Computed values

β-oxygen; r2SCAN+D3(BJ)+SOC; maximum local spin moment 0.833 Bohr magnetons; maximum absolute m_orb over all atomic sites 0.000 Bohr magnetons
AgP2VS6 (space group P2/c); M06-SX; maximum local spin moment 1.975 Bohr magnetons
magnesium zinc vanadium oxide Mg3ZnV2O8 (space group R-3m), -2.4% [0001] uniaxial strain; DFT-PBEsol; maximum local spin moment 0.959 Bohr magnetons; energy relative to the unstrained structure 4.026 meV per atom; applied uniaxial stress (σ > 0 for tension) -5.042 GPa
barium copper tin fluoride BaCuSnF6 (space group C2); DFT-HSE06; maximum local spin moment 0.820 Bohr magnetons; median optical transition energy 11.89 eV